BeCu₂TiSe₄ [#121] by PET-OMAD-S (machine-learned potential) (remark: without LO-TO splitting) -> highest Γ-point phonon frequency 445 cm-1
GeSn₁₁ [#157] by revTPSS (remark: doubtful: it includes the strain energy of another functional's geometry) -> formation energy from the elements 0.02 eV/atom
Sc₅C₃N [#186] by BEEF-vdW -> V/N 15.8 Å³ per atom
HfAuNi₄ [#216] by PET-OMat-S (machine-learned potential) -> shear modulus (VRH average) 89.00 GPa, Hill Young's modulus E_H 231.1 GPa, c11 291.5 GPa, c12 140.2 GPa, c44 99.22 GPa, Hill-averaged Poisson ratio 0.298
Cu₂HfP₂ [#164], (0001)-plane biaxial strain: -1% by DFT (PBEsol) -> V/N 14.7 Å³ per atom
GdAgSe₂ [#109], external pressure of 3 GPa by r2SCAN meta-GGA -> net magnetization 1.75 μ_B/atom
VNi₃Se₄ [#111], +2% biaxial strain parallel to (001), zero out-of-plane strain by r2SCAN meta-GGA -> average nearest-neighbour interatomic distance 2.354 Å, shortest Se–neighbor distance in the first coordination shell 2.352 Å, longest Se–X distance (X = first-shell neighbor) 2.363 Å
VMoPd₈ [#83], in the VMoNi₈ lattice by DFT (PBEsol) -> c33 906.0 GPa, c44 343.0 GPa, Hill-averaged Poisson ratio 0.360, polycrystalline longitudinal elastic wave velocity v_l 8.271 km/s, v_t (polycrystal) 3.866 km/s, Debye temperature from elastic wave velocities 583.4 K